First-principles data

Formula; Space group; Case; Theory; Result; experimental value
Sc2PbP; R-3m, No. 166; -; r2SCAN+rVV10; volume 22.0 Å³/atom; -
CuMg2InS4; I-42m, No. 121; substitutional Fe on the In site; r2SCAN, against HSE06's band edges; "defect's acceptor level, above the valence-band top 1.80 eV; defect's deepest level, from the nearer band edge 0.61 eV"; -
YTi4N6; Cmcm, No. 63; -; r2SCAN meta-GGA; "density 5.24 g/cm³; energy above competing phases -27 meV/atom; cohesive energy 6.52 eV/atom; states at Fermi level 0.16 per eV per atom"; -
CaYScO4; Pnma, No. 62; -; HSE06 hybrid DFT; theoretical band gap 5.21 eV; -
Ge2Se3; R-3m, No. 166; -; r2SCAN meta-GGA; "shear modulus 10 GPa; Young's modulus 27 GPa"; Ge2Se3 (amorphous): shear modulus 8.86 GPa (glass, listed for glass transition range)
SrWO4; P4/nbm; -; r2SCAN meta-GGA; theoretical band gap 4.29 eV; -
LaIr; P6_3/mmc, No. 194; -; r2SCAN meta-GGA; volume 25.1 Å³/atom; -
Pt3Te2(10-11) slab; R32, No. 155; -; r2SCAN meta-GGA; "adsorption energy of H by r2SCAN -0.16 eV; adsorption energy of S by r2SCAN 0.067 eV; adsorption energy of H less that of S by r2SCAN -0.23 eV"; -
Sc4HfCN4; R-3m, No. 166; -; r2SCAN meta-GGA; volume 11.8 Å³/atom; -
ScPd4Au4(001) slab; I4/mmm, No. 139; -; r2SCAN meta-GGA; work function 4.69 eV; -
CdIn2SiSb4; I-42m, No. 121; -; HSE06+D3; "theoretical least direct gap 0.93 eV; theoretical band gap with spin-orbit coupling 0.71 eV; density 5.73 g/cm³; energy above competing phases 58 meV/atom"; -
pseudobrookite MgTi2O5; -; -; r2SCAN's harmonic phonons, and in part a learned potential's expansion of a structure that it relaxed and DFT didn't; "zero-point shift of the gap, with r2SCAN's phonons -545 meV; shift of the gap at 300 K from the static crystal's, with r2SCAN's phonons -592 meV; change of the gap with temperature near 300 K, with r2SCAN's phonons -0.397 meV/K"; -
KZnSb; P4/nmm, No. 129; -; HSE06 hybrid DFT; theoretical band gap 0.00 eV; -
LaPt2Zn4(101) slab; P4_2/mnm, No. 136; -; r2SCAN meta-GGA; surface energy 1.31 J/m2; -
ThNBr; P4/nmm; -; r2SCAN+rVV10; volume 21.2 Å³/atom; -
CdC2N4H8S2Br2; Pnma; (100) surface; r2SCAN+rVV10; surface energy 0.14 J/m2; -